## hydroxylated (101) face of α-cristobalite (SiO<sub>2</sub>) bearing 4.9 Q³ silanols per nm², etch step (*O)3Si(CH3) + HF(g) → (*O)2SiF(CH3) + *OH (HF breaking the Si-O back bond), computational cell spanning 1.63 nm² in the surface plane
r2SCAN+rVV10 results
zero-point correction to the activation barrier (from the adsorbed state): -0.04 eV
zero-point correction to the transition-state energy (relative to the separated reactants): 0.04 eV
zero-point correction to the adsorption energy before reaction: 0.08 eV
zero-point correction to the reaction energy (from the separated reactants to the product): 0.13 eV

## 180° domain wall on the (10-10) plane in wurtzite GaN, IDB* model of the zigzag inversion domain boundary, ε<sub>11</sub> = ε<sub>22</sub> = -1% (3 = polar axis)
HSE06 on r2SCAN+rVV10 geometries results
remark: not checked against measurements; small changes of the gap are unreliable
computed band gap (of a single domain, on the supercell's k-mesh): 3.28 eV
computed band gap (with the walls, on the supercell's k-mesh): 3.34 eV
valence band edge relative to a single domain's: -0.02 eV
conduction band edge relative to a single domain's: 0.04 eV

## lone Cu adatom at a step of Mo(110) whose edge runs along a close-packed row
transition-state theory on r2SCAN+rVV10 results
remark: this method missed its lab check on barriers; the slab's magnetism may be an artefact
rate per path of descending the step by a hop (25 °C): 420 s⁻¹
rate per path of descending the step by a hop (100 °C): 34000 s⁻¹
rate per path of descending the step by a hop (250 °C): 5.1e+06 s⁻¹
rate per path of descending the step by a hop (400 °C): 8.2e+07 s⁻¹

## InGaZnO<sub>4</sub> (amorphous), Ga atom (bonded to 4 O; 3.79 Å from the defect) at an O vacancy holding one H (charge -1; as H on metal; the missing O was bonded to 3 In and 1 Zn; nearest metals Zn at 1.5 Å, Zn at 1.7 Å, Zn at 1.8 Å, Zn at 2.4 Å and Zn at 3.2 Å)
r2SCAN meta-GGA results
remark: such values missed their lab check; a learned potential made the glass; metals trap two of the electrons, and in HSE06 such forms are almost never as stable as charge +1; includes a lasting rearrangement of the glass
quadrupole coupling C_Q of ⁷¹Ga: 10.7 MHz
field-gradient asymmetry η: 0.84

## monoclinic HfO2 (space group P21/c), N on O's site next to interstitial H, in its lowest form at each charge
r2SCAN meta-GGA results
remark: the pair may not be bound; not checked against measurements
relaxation volume (charge -2, Fermi level at the valence band top): 7.6 Å³
relaxation volume (charge -2, Fermi level at the conduction band bottom): 5.9 Å³
slope of the formation energy with tensile biaxial strain in the (001) plane (charge -2, Fermi level at the valence band top): -135 meV/%
slope of the formation energy with tensile strain under uniaxial stress along [100] (charge -2, Fermi level at the valence band top): -145 meV/%

## SrZn<sub>5</sub> (space group Pnma, #62), r2SCAN-relaxed structure, b < c < a
r2SCAN + spin-orbit coupling + Boltzmann transport with a constant mean free path results
remark: the same calculation in r2SCAN missed its lab check; a component's sign depends on the scattering that is assumed
ordinary weak-field Hall coefficient at 295 K (negative if electron-like) (field along a): 3.80 ×10⁻¹⁰ m³/C
ordinary weak-field Hall coefficient at 295 K (negative if electron-like) (field along b): 2.43 ×10⁻¹⁰ m³/C
ordinary weak-field Hall coefficient at 295 K (negative if electron-like) (field along c): 4.17 ×10⁻¹⁰ m³/C
ordinary weak-field Hall coefficient at 295 K (negative if electron-like) (averaged over directions): 3.47 ×10⁻¹⁰ m³/C

## bare Ru(0001), recoil ejection of Ru from the surface, kick along the outward normal to the Ru atom, which has 9 Ru-Ru bonds to the surface and is outermost, 0.76 nm² cell at 0 K, one trajectory after a recoil of 8.643 eV
r2SCAN molecular dynamics results
force pulling the Ru back (at 137.6 fs): 0.87 eV/Å
force pulling the Ru back (at 173.6 fs): 0.44 eV/Å
force pulling the Ru back (at 215.6 fs): 0.21 eV/Å

## initially bare Si(100), with buckled dimers (p(2×2)), after adsorbing 5.1 HF per nm², removal of one surface atom as SiF4(g), 1.18 nm² cell
HSE06//r2SCAN+rVV10 results
remark: not checked against measurements; a rebuilt layer, which a real surface needn't reach; an upper bound
removal energy (at the easiest site found, with any ligands taken from the surface): 2.03 eV

## Al<sub>2</sub>Cu (space group I4/mcm, #140), C-N interstitial pair, θ phase, 96-atom host supercell
RPBE on rescaled r2SCAN geometries results
remark: not checked against measurements; only an order of magnitude, with no vibrational entropy
log10 of the equilibrium pairing constant (the pairs' concentration over the product of the lone atoms', all per host atom, in dilute solution at 100 °C): 4.0
log10 of the equilibrium pairing constant (the pairs' concentration over the product of the lone atoms', all per host atom, in dilute solution at 400 °C): 2.7

## [Zr(CH<sub>4</sub>N<sub>2</sub>O)(OH)<sub>4</sub>(H<sub>2</sub>O)] dissolved in water, distorted octahedral, singlet, ligand bound by 1 carbonyl O; ligand, in any protonation state: urea
ωB97M-V/SMD//B3LYP-D4 with no outer waters results
Wiberg bond order from Zr to the ligand's carbonyl O: 0.33
lowest Wiberg bond order from Zr to hydroxide: 0.74
highest Wiberg bond order from Zr to hydroxide: 0.79
Wiberg bond order from Zr to water: 0.26

## bare C54-TiSi2(001), F atom (bonded to Si and Ti of the surface; one of 2 alike) of reacted octafluorocyclobutane (split into F (on Ti), C4F5 (on Ti) and 2 × F (on Si and Ti)), coverage 0.64 per nm²
r2SCAN+rVV10 results
remark: the thin slab distorts; the surface is metastable, as it has a lower form; other products may be lower
bond length F-Si (to the surface): 1.77 Å
bond length F-Ti (to the surface): 2.18 Å
height above the adsorbate-free surface's top heavy atom: 1.4 Å

## bare Co(0001) surface, surface Co atom (bonded to 9 Co; level with the surface's top heavy atom; one of 16 alike)
r2SCAN on r2SCAN+rVV10 geometries results
Bader charge of Co (ground state): -0.02 e
Bader charge of Co (with the core hole, counting its charge): -0.12 e
local spin moment of Co (ground state): 1.86 μB
local spin moment of Co (with the core hole): 0.53 μB

## amorphous Al2O3 with 7.2 OH per nm², reaction [C5H7O2]* + MoCl5 → Cl* + [C5H7O2]MoCl4* at a full inhibitor layer of acetylacetone (enol) (bound by Hacac + OH* → C5H7O2* + H2O; 3.6 per nm²), less one molecule per cell,, 1.11 nm² cell
rev-vdW-DF2//r2SCAN+rVV10 results
remark: not checked against measurements; one patch of a glass that a learned potential made; the slab has a lower form
reaction energy (from the separated reactants to the adsorbed products): 0.07 eV

## gas-phase reaction In(iPrCp) → In + iPrCp
r2SCAN-D4//PBE0-D3(BJ) results
remark: not checked against measurements; spin-orbit coupling is treated only roughly
bond dissociation enthalpy at 298 K: 290.9 kJ/mol

## amorphous indium gallium oxide (2:1 In:Ga) with one O replaced by N, O site originally coordinated by two Ga (1.87, 1.89 Å) and two In (2.41, 2.47 Å), Fermi level at the CBM, relative to ½N<sub>2</sub> and ½O<sub>2</sub>
HISS results
remark: a learned potential made the glass; not checked against measurements, and a related check on crystals missed; one site in one model
formation energy (charge +1): 6.42 eV
formation energy (charge -1): 2.77 eV

## 180° domain wall on the (11-20) plane in wurtzite Zn<sub>0.917</sub>Mg<sub>0.083</sub>O, armchair polarity-inversion boundary, single sample of random alloy occupancy over 240 sites
PBEsol on r2SCAN+rVV10 geometries results
remark: not checked against measurements
wall energy: 186 mJ/m²
mean barrier for the wall to move one step, held flat: 128 mJ/m²